{"formula": "Nb substituting for Ti in amorphous TiB2", "case": "site average", "xc": "RPBE on r²SCAN geometries", "remark": "not checked against measurements; a learned potential made the glass; sites were chosen for an easy hop of the host's atom", "binding energy to a neighbouring Ti vacancy (positive if they attract) [eV]": 0.05, "barrier to hop into a neighbouring Ti vacancy [eV]": 2.15, "activation energy of the vacancy hop relative to Ti's own (barrier difference less binding) [eV]": 0.43}
{"formula": "Ge on Ti's site in amorphous TiB2", "case": "mean over sites", "xc": "RPBE on r²SCAN geometries", "remark": "not checked against measurements; a learned potential made the glass; some hops differ from the host atom's; sites were chosen for an easy hop of the host's atom", "binding energy to a neighbouring Ti vacancy (positive if they attract) [eV]": 0.20}
{"formula": "Zn substituting for Ti in amorphous Ti42Si8N50", "case": "site average", "xc": "RPBE on r²SCAN geometries", "remark": "not checked against measurements; a learned potential made the glass; sites were chosen for an easy hop of the host's atom", "binding energy to a neighbouring Ti vacancy (positive if they attract) [eV]": 0.23, "barrier to hop into a neighbouring Ti vacancy [eV]": 0.25}
{"formula": "Bi substituting for Ti in amorphous TiN", "case": "site average", "xc": "PBEsol on r²SCAN geometries", "remark": "not checked against measurements; a learned potential made the glass; some hops differ from the host atom's; only 1 site gave a value; sites were chosen for an easy hop of the host's atom", "binding energy to a neighbouring Ti vacancy (positive if they attract) [eV]": 0.91, "activation energy of the vacancy hop relative to Ti's own (barrier difference less binding) [eV]": -1.95}